DFT results

Q: What does DFT-PBEsol give for RbAu2As (Cmcm)?
A: The formation energy is -0.24 eV per atom.

Q: What does r2SCAN+D3(BJ) give for HfZr2S3Se3 (Cm, monoclinic)?
A: The formation energy is -1.72 eV per atom.

Q: What does DFT-HSE06 give for GaB2As3 (Imm2, orthorhombic)?
A: The formation energy is -0.11 eV per atom.

Q: What does PET-MAD-S 1.6 (machine-learned potential) give for MgSnAs2 (Cm, monoclinic)?
A: The formation energy is -0.36 eV per atom.

Q: What does DFT-PBEsol give for CaRhPdGe2 (I-4m2, tetragonal)?
A: The formation energy is -0.76 eV per atom.

Task: estimate the DFT-PBEsol result for CsRbMgPb (Ama2, orthorhombic).
Answer: formation energy -0.13 eV per atom

Task: estimate the DFT-PBEsol result for SrCrF6 (R-3m).
Answer: formation energy -3.05 eV per atom

Q: What does DFT-r2SCAN give for Mg4CdBeS6 (P2/m, monoclinic)?
A: The formation energy is -1.30 eV per atom.

Task: estimate the DFT-PBEsol result for YbCuIn2 (Cmcm, orthorhombic).
Answer: formation energy -0.35 eV per atom

Q: What does DFT-PBEsol give for AlInPSb (Pm)?
A: The formation energy is -0.18 eV per atom.

Q: What does DFT-r2SCAN give for Bi2SbSe4 (Imma, orthorhombic)?
A: The formation energy is -0.27 eV per atom.

Task: estimate the DFT-r2SCAN result for CoCu (Pm-3m, cubic).
Answer: formation energy 0.31 eV per atom

Q: What does SevenNet-l3i5 (machine-learned potential) give for Sn2GeSiP4 (I-4) (remark: doubtful: it relaxed to a cell whose proportions differ from the given one's by over 8%)?
A: The formation energy is 0.04 eV per atom.

Task: estimate the DFT-r2SCAN result for OsGa2 (Fddd, orthorhombic).
Answer: formation energy -0.22 eV per atom

Task: estimate the r2SCAN+D3(BJ) result for C2H8CdI2N4Se2 (P2_1/c, monoclinic).
Answer: formation energy -0.35 eV per atom

Task: estimate the DFT-r2SCAN result for NaGdRuH6 (F-43m).
Answer: formation energy -0.58 eV per atom